[MACE-MPA-0 (machine-learned potential)] LaLu3S8 (P1) (remark: without LO-TO splitting): highest Γ-point phonon frequency = 489 cm-1
[PET-OMAD-S (machine-learned potential)] Zn2Y2Cu2As3P (Cm), +2% biaxial strain parallel to (001), zero out-of-plane strain: lowest zone-centre optic mode frequency (negative when imaginary) = 56.86 cm-1
[mTASK] antiperovskite Ba3SnO: calculated band gap = 0.26 eV
[MGGAC] RbK4CuO2Te (P4/mmm) (remark: doubtful): hole effective mass (harmonic mean over directions) = 3.618 m0